r²SCAN gives hexagonal KSrAu<sub>2</sub>Si<sub>2</sub> [No. 187] a shear modulus of 20 GPa and a Young's modulus of 53 GPa.